First-principles data

TaNbC2 (space group P-1), neutral C vacancy (site 1 of 5), 32-atom cell by r²SCAN => near-Fermi-level density of states (DOS, window half-width ≈ 0.4 eV) 0.343 states/eV per atom
SrIn2I4 (space group C2/m) by r²SCAN+SOC => mean atomic volume 44.3 Å^3/atom
SrAl4O7 (space group C2/c), Ag_Sr defect, 1 in 4 by PBEsol => total magnetic moment per cell 1 Bohr magnetons, largest atomic spin magnetic moment 0.435 Bohr magnetons
MnCo4Ru (space group Amm2) by PBEsol (remark: doubtful) => mean atomic volume 10.6 Å^3/atom